First-principles data

α-cristobalite SiO₂(101) with single silanols (one OH per surface Si) at 4.9 per nm², reaction O-Zr(C5H5)(NMe2)2* → O-Zr(C5H5)(NMeCH2)* + HNMe2 (hydrogen transfer between ligands; following O-H* + ZrCp(NMe2)3 → O-Zr(C5H5)(NMe2)2* + HNMe2; the grafted Zr is bonded to one O of the surface), 1.63 nm² surface cell / ωB97M-V//r²SCAN+rVV10 (remark: not checked against measurements) / reaction energy (to the adsorbed products, before desorption): 0.62 eV
elementary step CH₃C(CH₂)(O)C(CH)CH₂* + O* → CH₃C(CH)(O)C(CH)CH₂* + OH* on Ru(101̄1) / rev-vdW-DF2 (remark: not checked against measurements) / reaction energy (each species adsorbed separately): 0.60 eV
AlH₂(N(CH₃)₂)(ads) → AlH(N(CH₃)₂)(ads) + H(ads) on RuAl(100) (Al-terminated) / r²SCAN+rVV10//rev-vdW-DF2 (remark: this method puts whole depositions too far uphill) / reaction energy (each species adsorbed separately): 0.80 eV
the reaction CH3CH2C(O)CHCHCCH* → CH3CHC(O)CHCHCCH* + H* on Mo(110) / r²SCAN+rVV10//rev-vdW-DF2 (remark: not checked against measurements) / reaction energy (each species adsorbed separately): -0.47 eV